DFT results

crystal; case; functional; mean length of its S-Cu bonds to the surface (before the kick) [Å]; Bader charge of the kicked S (before the kick) [e]; mean Bader charge of the Cu bonded to it (before the kick) [e]
initially adsorbate-free Cu(111) slab with S added at an areal density of 6.1 nm⁻²; recoil ejection of S from the surface, outermost surface S, 3-fold coordinated to Cu, kicked straight out along the normal, lateral cell area 0.66 nm², 0 K; r2SCAN; 2.20; -0.52; 0.17